First-principles data

## Cs2TiGe3O9 [P6_3/m, no. 176], evaluated at temperature T = 300 K
r2SCAN results
wavenumber below which modes carry 50% of the heat in a polycrystal with 100 nm grains: 55 cm^-1
wavenumber below which modes carry 90% of the heat in a polycrystal with 100 nm grains: 286 cm^-1